Si-for-Ti substitution in the TiN(001)/a-Al2O3/TiN(001) stack (excess O: 5.2 nm⁻²), mixed N/O site (5 N, 1 O), 1.0 Å from the electrode's outermost plane at interface 1, 8.6×10¹³ cm⁻² by GGA-PBEsol (remark: one site in one model; the defect moves or rebonds away from this site) -> Bader charge on Si 3.10 e
GaAl3P4 in P-43m, Si on Ga's site, an ordered alloy by r²SCAN -> net atomic charge of Si from Bader analysis, defect charge state +1 2.07 e
MgZnO2 in Pmc21, Si on O's site, an ordered alloy, on the 2a site with 2 Mg + 2 Zn neighbours at a mean 1.98 Å by r²SCAN (remark: this charge state isn't settled) -> net atomic charge of Si from Bader analysis, defect charge state 0 2.12 e
clean (110) surface of InAs, reaction Si (adatom) + In (top layer) → Si (top layer) + In (adatom) (incorporation of an adatom), cell cross-section 1.57 nm² parallel to the surface by r2SCAN+rVV10 -> Bader charge of the Si adatom 0.17 e, net Bader charge of the top-layer Si atom 0.61 e